First-principles data

1. monoclinic ScCu3In2O6 [C2/m, no. 12], under uniaxial strain of +0.5% in the [010] direction: DFT-PBEsol distance from oxygen to the furthest atom in its first coordination sphere 1.826 Å, mean transverse normal strain -0.125 %
2. orthorhombic Pb3HfTi2O9 [Cmmm, no. 65], P = 2 GPa: DFT-r2SCAN distance from oxygen to the furthest atom in its first coordination sphere 2.066 Å, volume change -1.091 %